Simulation summary

Task: estimate the HISS result for a (11-20)-oriented surface of HfZrC in P3m1 (4.9 Å thin film).
Answer: computed band gap 0.0 eV

Q: What does r2SCAN give for Fe6Co2N in I4/mmm?
A: The computed band gap is 0.0 eV.